Computed values

## Ge1 Rh2 Si1 [Pmc2<sub>1</sub>, no. 26], (3,3) superlattice
DFT-r2SCAN results
mean separation ⟨d⟩ between silicon and its 8 closest neighbors: 2.508 angstrom